compound  space group  system  functional  result
Co2NiIr2Al5  P-1  P-1 order  PBEsol+DMFT  maximum long-time d-shell magnetic moment in the paramagnetic phase 0.231 μB; instantaneous d-shell moment (maximum over sites) 1.350 μB; QP mass enhancement 1.310
H4NiO2F2  C2/m  -  r2SCAN+rVV10  mass per unit volume 3.166 g/cc; mean distance to the closest neighbouring atom 1.249 Å; lattice parameter a 6.176 Å; unit cell dimension b 7.543 Å; cell parameter along the c axis 3.036 Å; conventional unit cell angle β 100.1 °
MnCo4MgAl2  Pmmm  -  PBEsol+DMFT  maximum long-time d-shell magnetic moment in the paramagnetic phase 3.161 μB; instantaneous d-shell moment (maximum over sites) 3.407 μB
nitrogen  C2/c  at 4 GPa  GLLB-SC  harmonic average of the effective mass of holes over crystal directions 4.275 mₑ